At the r²SCAN level, Ga2In3LiRh4 in Cmmm, No. 65 shows a density of 9.73 g/cm³, a decomposition energy ΔE_d (compound minus competing phases) of 88 meV per atom, a cohesive energy (E_coh) of 4.15 eV/atom and a DOS at E_F of 0.30 per eV per atom.
According to r²SCAN, Ti3Pd2C2 in R-3m has a density of 7.14 g/cm³, a decomposition energy ΔE_d (compound minus competing phases) of 55 meV per atom, a cohesive energy (E_coh) of 6.16 eV/atom and a DOS at E_F of 0.40 per eV per atom.
At the r²SCAN level, O20Pb3Sn7 in Cmmm, No. 65 shows a density of 7.73 g/cm³, a decomposition energy ΔE_d (compound minus competing phases) of 10 meV per atom and a cohesive energy (E_coh) of 4.48 eV/atom.
At the r²SCAN level, ε-Bi2O3 in Pccn shows a density of 8.51 g/cm³, a decomposition energy ΔE_d (compound minus competing phases) of -40 meV per atom and a cohesive energy (E_coh) of 3.90 eV/atom. Experiment gives Bi2O3 (P21/c) a cohesive energy of 1735.6 kJ/mol (298.15 K, enthalpy of atomisation at 298 K). Experiment gives Bi2O3 (α (bismite), P21/c) a density of 9.371 g/cm³ (298 K, X-ray density).
At the r²SCAN level, As3Sc4 in I-43d, No. 220 shows a density of 4.91 g/cm³, a decomposition energy ΔE_d (compound minus competing phases) of 46 meV per atom, a cohesive energy (E_coh) of 4.89 eV/atom and a DOS at E_F of 0.64 per eV per atom.
According to r²SCAN+rVV10, Ca2MgSnTe4 in R-3m, No. 166 has a density of 4.98 g/cm³, a decomposition energy ΔE_d (compound minus competing phases) of 47 meV per atom and a cohesive energy (E_coh) of 3.71 eV/atom.
According to r²SCAN+rVV10, AlBa3FHNO3 in Pnma, No. 62 has a density of 5.41 g/cm³, a decomposition energy ΔE_d (compound minus competing phases) of 34 meV per atom and a cohesive energy (E_coh) of 5.33 eV/atom.
According to r²SCAN, HfN4Sc5 in C2/m, No. 12 has a density of 5.46 g/cm³, a decomposition energy ΔE_d (compound minus competing phases) of 55 meV per atom, a cohesive energy (E_coh) of 6.27 eV/atom and a DOS at E_F of 0.33 per eV per atom.
According to r²SCAN+rVV10, S8Se5Ta32 in C2/m, No. 12 has a density of 13.54 g/cm³, a decomposition energy ΔE_d (compound minus competing phases) of 40 meV per atom, a cohesive energy (E_coh) of 7.32 eV/atom and a DOS at E_F of 0.45 per eV per atom.
According to r²SCAN+U+rVV10, Ba2Ca5AgW8O32 in P1 has a density of 6.51 g/cm³ and a decomposition energy ΔE_d (compound minus competing phases) of 35 meV per atom.
According to r²SCAN, ordered Hf0.4Zr0.6Ge in R-3m, No. 166 has a density of 8.16 g/cm³, a decomposition energy ΔE_d (compound minus competing phases) of 26 meV per atom, a cohesive energy (E_coh) of 5.70 eV/atom and a DOS at E_F of 0.20 per eV per atom.
According to GGA-PBEsol, ZnTeO4 in P2/c has a density of 6.36 g/cm³ and a decomposition energy ΔE_d (compound minus competing phases) of -18 meV per atom.
At the GGA-PBEsol level, Hf2N3Y in P6_3mc, No. 186 shows a density of 11.07 g/cm³, a decomposition energy ΔE_d (compound minus competing phases) of 23 meV per atom and a DOS at E_F of 0.14 per eV per atom.
According to r²SCAN, AsO3Sc in Pnma, No. 62 has a density of 4.68 g/cm³, a decomposition energy ΔE_d (compound minus competing phases) of 80 meV per atom and a cohesive energy (E_coh) of 5.57 eV/atom.
At the r²SCAN+U level, HfVO5 in P2/c shows a density of 5.20 g/cm³ and a decomposition energy ΔE_d (compound minus competing phases) of 213 meV per atom.
At the r²SCAN level, CMoN4Ta4 in C2, No. 5 shows a density of 13.76 g/cm³, a cohesive energy (E_coh) of 7.51 eV/atom and a DOS at E_F of 0.046 per eV per atom.
According to r²SCAN, ordered Ag2ZnBr3.5Cl0.5 in P-43m, No. 215 has a density of 5.25 g/cm³, a decomposition energy ΔE_d (compound minus competing phases) of 27 meV per atom and a cohesive energy (E_coh) of 2.50 eV/atom.
At the r²SCAN level, S10SnZn9 in C2, No. 5 shows a density of 4.21 g/cm³, a decomposition energy ΔE_d (compound minus competing phases) of 33 meV per atom and a cohesive energy (E_coh) of 3.20 eV/atom.
At the r²SCAN level, ordered Cs0.125K0.875 in Fm-3m, No. 225 shows a density of 1.03 g/cm³, a decomposition energy ΔE_d (compound minus competing phases) of 11 meV per atom, a cohesive energy (E_coh) of 0.82 eV/atom and a DOS at E_F of 0.87 per eV per atom.
At the r²SCAN+U level, IrMo4O12Sc in Cmm2, No. 35 shows a density of 6.57 g/cm³ and a DOS at E_F of 0.068 per eV per atom.
According to r²SCAN, N3PdW2 in P-6m2, No. 187 has a density of 12.91 g/cm³, a decomposition energy ΔE_d (compound minus competing phases) of 68 meV per atom, a cohesive energy (E_coh) of 6.13 eV/atom and a DOS at E_F of 0.23 per eV per atom.
At the r²SCAN level, ErAlO3 in Pnma shows a density of 8.05 g/cm³ and a decomposition energy ΔE_d (compound minus competing phases) of -2 meV per atom.
At the r²SCAN level, AcAl4 in P-6m2 shows a density of 4.73 g/cm³, a decomposition energy ΔE_d (compound minus competing phases) of 65 meV per atom, a cohesive energy (E_coh) of 3.86 eV/atom and a DOS at E_F of 0.36 per eV per atom.
At the r²SCAN level, IrLiPd3Zn3 in Cmme, No. 67 shows a density of 10.95 g/cm³, a decomposition energy ΔE_d (compound minus competing phases) of 25 meV per atom, a cohesive energy (E_coh) of 3.67 eV/atom and a DOS at E_F of 0.18 per eV per atom.
At the HSE level, CuHoO4Zn2 in P-3m1, No. 164 shows a density of 6.55 g/cm³ and a decomposition energy ΔE_d (compound minus competing phases) of 27 meV per atom.
At the r²SCAN level, Cu3NiTi3W2 in Cmcm, No. 63 shows a density of 10.08 g/cm³, a decomposition energy ΔE_d (compound minus competing phases) of -1 meV per atom, a cohesive energy (E_coh) of 5.33 eV/atom and a DOS at E_F of 0.49 per eV per atom.
According to r²SCAN, GeO8TiZr2 in I-4, No. 82 has a density of 5.62 g/cm³, a decomposition energy ΔE_d (compound minus competing phases) of -1 meV per atom and a cohesive energy (E_coh) of 6.72 eV/atom.
At the r²SCAN level, Pb4PdPt3 in P-62m, No. 189 shows a density of 13.68 g/cm³, a decomposition energy ΔE_d (compound minus competing phases) of 192 meV per atom, a cohesive energy (E_coh) of 4.16 eV/atom and a DOS at E_F of 0.73 per eV per atom.
According to r²SCAN, AlGeNb3Si2Zr2 in P2_1, No. 4 has a density of 6.60 g/cm³, a decomposition energy ΔE_d (compound minus competing phases) of 8 meV per atom, a cohesive energy (E_coh) of 6.07 eV/atom and a DOS at E_F of 0.16 per eV per atom.
According to r²SCAN, Hf3La2NTe2 in I4/mmm, No. 139 has a density of 9.10 g/cm³, a decomposition energy ΔE_d (compound minus competing phases) of 180 meV per atom, a cohesive energy (E_coh) of 5.80 eV/atom and a DOS at E_F of 0.58 per eV per atom.
At the r²SCAN level, NiPd2Si3 in Pnma, No. 62 shows a density of 7.12 g/cm³, a decomposition energy ΔE_d (compound minus competing phases) of 36 meV per atom, a cohesive energy (E_coh) of 4.96 eV/atom and a DOS at E_F of 0.26 per eV per atom.
At the r²SCAN level, ZrVB4 in Pbam shows a density of 5.53 g/cm³, a decomposition energy ΔE_d (compound minus competing phases) of 82 meV per atom, a cohesive energy (E_coh) of 6.69 eV/atom and a DOS at E_F of 0.21 per eV per atom.